First-principles data

* Rb2CaP2O6 [R-3m]: r2SCAN meta-GGA rms vibrational amplitude of oxygen in the c direction at 298 K 0.124 Å, u_rms,⊥c(O, 298 K) 0.108 Å
* As2 La1 O2 Y1 Zn2 [P4mm]: r2SCAN meta-GGA rms vibrational amplitude of lanthanum in the c direction at 298 K 0.086 Å, u_rms,⊥c(La, 298 K) 0.074 Å, rms vibrational amplitude of yttrium in the c direction at 298 K 0.083 Å, u_rms,⊥c(Y, 298 K) 0.080 Å, rms vibrational amplitude of zinc in the c direction at 298 K 0.117 Å, u_rms,⊥c(Zn, 298 K) 0.102 Å
* CuAl2Si2O7F2 [Pnma]: r2SCAN meta-GGA rms displacement of Si along the a axis at 298 K 0.056 Å, rms displacement of Si along the b axis at 298 K 0.053 Å, rms vibrational amplitude of silicon in the c direction at 298 K 0.057 Å, rms displacement of O along the a axis at 298 K 0.072 Å, rms displacement of O along the b axis at 298 K 0.063 Å, rms vibrational amplitude of oxygen in the c direction at 298 K 0.075 Å
* Cl6 Hf1 Hg3 Se2 [P21/c]: r²SCAN+rVV10 rms displacement of Hg along the a axis at 298 K 0.198 Å, rms displacement of Hg along the b axis at 298 K 0.145 Å, rms vibrational amplitude of mercury in the c direction at 298 K 0.149 Å, rms displacement of Hf along the a axis at 298 K 0.112 Å, rms displacement of Hf along the b axis at 298 K 0.130 Å, rms vibrational amplitude of hafnium in the c direction at 298 K 0.124 Å
* Cu2 Np1 S4 Tl2 [C2/m]: r2SCAN meta-GGA rms displacement of Tl along the a axis at 298 K 0.174 Å, rms displacement of Tl along the b axis at 298 K 0.169 Å, rms vibrational amplitude of thallium in the c direction at 298 K 0.168 Å, rms displacement of Cu along the a axis at 298 K 0.108 Å, rms displacement of Cu along the b axis at 298 K 0.121 Å, rms vibrational amplitude of copper in the c direction at 298 K 0.149 Å
* Cu1 Ge1 Nd3 S7 [P63]: r2SCAN meta-GGA rms vibrational amplitude of neodymium in the c direction at 298 K 0.089 Å, u_rms,⊥c(Nd, 298 K) 0.082 Å, rms vibrational amplitude of copper in the c direction at 298 K 0.135 Å, u_rms,⊥c(Cu, 298 K) 0.091 Å, rms vibrational amplitude of germanium in the c direction at 298 K 0.075 Å, u_rms,⊥c(Ge, 298 K) 0.086 Å
* Mn2 Mo3 O8 [P63mc]: r²SCAN+U rms vibrational amplitude of manganese in the c direction at 298 K 0.070 Å, u_rms,⊥c(Mn, 298 K) 0.079 Å, rms vibrational amplitude of molybdenum in the c direction at 298 K 0.063 Å, u_rms,⊥c(Mo, 298 K) 0.055 Å, rms vibrational amplitude of oxygen in the c direction at 298 K 0.077 Å, u_rms,⊥c(O, 298 K) 0.074 Å
* F5 Ga1 Mg1 [C2221]: r2SCAN meta-GGA rms displacement of Mg along the a axis at 298 K 0.079 Å, rms displacement of Mg along the b axis at 298 K 0.081 Å, rms vibrational amplitude of magnesium in the c direction at 298 K 0.078 Å, rms displacement of Ga along the a axis at 298 K 0.079 Å, rms displacement of Ga along the b axis at 298 K 0.070 Å, rms vibrational amplitude of gallium in the c direction at 298 K 0.071 Å